DFT results

Q: What does rev-vdW-DF2 give for the (110) tetragonal moly disilicide surface [I4/mmm, no. 139] (axes: 3.2 × 3.2 × 7.9 Å) (remark: not checked against measurements)?
A: The WF is 4.43 eV.
Experiment gives MoSi2 (I4/mmm) a work function of 4.5 eV.

Q: What does optB88-vdW//rev-vdW-DF2 give for the (100) cubic rhodium aluminide surface [Pm-3m, no. 221] (outer planes as cut: Al/Rh/Al/Rh at depths of 0.0/1.5/3.0/4.5 Å) (remark: not checked against measurements)?
A: The WF is 4.22 eV.